[DFT-PBEsol] Hf5Rh4Zn (space group P4/mmm), Zr substituting for Hf (site 1 of 3), 1 in 20: average DOS within approximately ±0.4 eV of the Fermi level = 0.746 states/eV per atom
[vdW-DF2] Y3RuAl3Sn2 (space group P-62m), (10-10) surface, 18.6 Å film (remark: doubtful: it includes the strain energy of another functional's geometry): γ_surf = 0.90 J m-2
[r2SCAN+rVV10] monoclinic CaH2PbO2Br2 (space group Cm, No. 8), (010) facet, 5.8 Å film: computed min. direct gap = 3.692 eV
[DFT-HSE06] tetragonal BaPt2As2 (space group I4/mmm, No. 139), (100) facet, 6.7 Å film (remark: doubtful: it includes the strain energy of another functional's geometry): γ_surf = 0.87 J m-2
[DFT-HSE06] Zr4N3 (space group I4/mmm), (100) surface, 6.8 Å film: computed band gap = 0.00 eV
[r2SCAN-L] C54-TiSi2: average DOS within approximately ±0.4 eV of the Fermi level = 0.370 states/eV per atom
[DFT-PBEsol] La2OS2 (space group Ibam), Se substituting for O, 1 in 6: substitution energy = 5.12 eV
[PET-OMat-S (machine-learned potential)] Ac2S2Te (space group P-3m1): volume = 33.6 Å³/atom
[DFT-HSE06] monoclinic LiTlZnSe2 (space group C2/m, No. 12), (010) facet, 8.3 Å film: computed band gap = 2.74 eV
[HSE12] rhombohedral Ti2CuAl4 (space group R3m, No. 160), (11-20) facet, 7.0 Å film (remark: doubtful: it includes the strain energy of another functional's geometry): γ_surf = 1.36 J m-2
[DFT-r2SCAN] hexagonal Co3PdNi2 (space group P-6m2, No. 187), Co_Pd^{×}, 54-atom cell, from the pure elements: formation enthalpy = -0.58 eV
[optPBE-vdW] monoclinic BaO6Br2 (space group C2/c, No. 15), (010) facet, 8.1 Å film: EA = 3.07 eV
[DFT-r2SCAN] L12 PtNi3 (space group Pm-3m), Fe substituting for Pt, 1 in 8: a-axis length = 3.613 Å, mean dopant–neighbour distance over the 12 closest atoms = 2.515 Å, per-atom volume change ΔV/V0 = -0.839 %
[PET-OMat-S (machine-learned potential)] SrCaAuSi3 (space group Fmmm), neutral Ca-on-Sr antisite, 24-atom cell, from the pure elements: formation enthalpy = 0.01 eV
[DFT-PBEsol] monoclinic WAlO4 (space group P2_1/c, No. 14), (001) facet, 10.0 Å film: work function = 4.16 eV
[HSE12] trigonal TlCdCrCl6 (space group P312, No. 149), (11-20) facet, 9.7 Å film: max. atomic spin moment ms = 2.894 μ_B